DFT results

Within r2SCAN+rVV10, polar orthorhombic (Pca21) ZrO2 with La on 6.25% of the cation sites, Gd on 6.25% of the cation sites and compensating vacancies on 3.12% of the O sites (stress-free, one quasi-random Zr28La2Gd2O62 cell) (remark: the polar phase is strongly distorted) is found to have a volume per cation site of 34.96 Å3 and a ⟨δ_polar⟩ of the anions from fluorite sites of 0.205 angstrom.